DFT results

Formula & Space group & Case & experiment & Functional & Result \\
\hline
AlTi9N12 & C2/m & - & - & DFT-r2SCAN & bulk modulus K 246 GPa \\
La3ScO6 (21-34) surface & R-3 & - & - & G0W0 from r2SCAN, with the vacuum from r2SCAN & ionisation potential of the most stable crystal face from one-shot GW 5.81 eV; depth of the G0W0 conduction band minimum below the vacuum level at the most stable surface -0.70 eV \\
TlVSiO5 & P3_121 & - & - & r2SCAN+rVV10, with faces that a learned potential relaxed and DFT didn't & energy of formation of a 5 nm nanocrystal based on surface slabs optimised with an ML potential instead of DFT -2.350 eV atom⁻¹ \\
VGaAl2 & I-4m2 & (111) surface & - & r2SCAN+rVV10 & work function φ 4.33 eV \\
full-Heusler Co2MnGe (331) surface & - & - & - & DFT-r2SCAN & surface energy per unit area 2.27 J/m² \\
Pb3SnTe4 & Pm-3m & - & - & r2SCAN+rVV10 & ρ_calc 7.72 g/cm³; ΔE vs. competing phases 5 meV per atom; cohesive energy of the solid 3.28 eV atom⁻¹ \\
Na2TiGeO5 & P4/nmm & - & - & DFT-r2SCAN & formation energy -2.44 eV atom⁻¹ \\
CuAu3Al2 (031) surface & Pmc2_1 & - & - & DFT-r2SCAN & r²SCAN adsorption energy of H 0.01 eV; CO adsorption energy (r2SCAN) -0.78 eV; atomic hydrogen adsorption energy minus CO adsorption energy from the r²SCAN meta-GGA 0.79 eV \\
LaNi2Si2O & I4/mmm & - & - & DFT-r2SCAN & modulus of rigidity (G) 62 GPa; Young's modulus of elasticity 164 GPa \\
AuSc15O16(SeO3)8 & P1 & - & - & DFT-r2SCAN & atomic volume 13.5 A^3/atom \\
Ag3NbO4 & C2/c & - & - & DFT-r2SCAN & formation energy -1.32 eV atom⁻¹ \\
Mg2Pd6B & Fm-3m & (110) surface & - & DFT-r2SCAN & surface energy per unit area 1.66 J/m² \\
CoIr4Zn2SiB2 & P4/mbm & - & - & DFT-r2SCAN & modulus of rigidity (G) 107 GPa; Young's modulus of elasticity 283 GPa \\
TlSbO3 & P2_13 & - & - & DFT-r2SCAN & ρ_calc 8.39 g/cm³; ΔE vs. competing phases 56 meV per atom; cohesive energy of the solid 3.94 eV atom⁻¹ \\
Mg3CdS4 & Pmn21 & (010) surface & - & r2SCAN+rVV10 & surface energy per unit area 0.65 J/m² \\
PtCu (0001) surface & P6_3/mmc & - & - & RPBE & RPBE ΔE_ads(*H) -0.21 eV; energy of adsorption of CO (GGA-RPBE) -0.95 eV; RPBE ΔΔE_ads (H − CO) 0.74 eV \\
NaGeSi2As3 & P6_3/m & - & - & r2SCAN+rVV10 & formation energy -0.21 eV atom⁻¹ \\
Mg15AlTe16 & C2/m & - & - & DFT-r2SCAN & total magnetic moment per atom 0.00 μB per atom \\
FeB-type hafnium monosilicide & - & - & formation enthalpy = -34 kcal/mol (298 K, listed as formation energy) & DFT-r2SCAN & formation energy -0.86 eV atom⁻¹ \\
PtAg2 (130) surface & Cmcm & - & - & r2SCAN+rVV10 & work function φ 4.88 eV \\
Y2WO6 (yttrium oxytungstate) & P4_2/mnm & - & - & r2SCAN, harmonic & softest optical mode frequency at the Γ point (r2SCAN, negative for an unstable mode) 71 cm-1; max. phonon frequency at q = 0 (r2SCAN, without NAC) 842 cm-1; softest cell-doubling zone-boundary phonon in r2SCAN (imaginary frequencies given as negative) 22 cm-1; largest-magnitude imaginary frequency in the r2SCAN phonon spectrum (shown as negative, 0 if none) 0 cm-1; max. phonon freq. (r2SCAN) 842 cm-1; first moment of the normalized r2SCAN phonon density of states 346 cm-1 \\
CsHf2Zr3N6 & P-3m1 & - & - & DFT-r2SCAN & formation energy -1.69 eV atom⁻¹ \\
LiAgSc2O4 & P-3m1 & - & - & DFT-r2SCAN & total magnetic moment per atom 0.00 μB per atom \\
Li5Nb8O16 & P-3m1 & - & - & DFT-PBEsol & ρ_calc 5.53 g/cm³; ΔE vs. competing phases 61 meV per atom; density of states at the Fermi energy 0.28 per eV per atom \\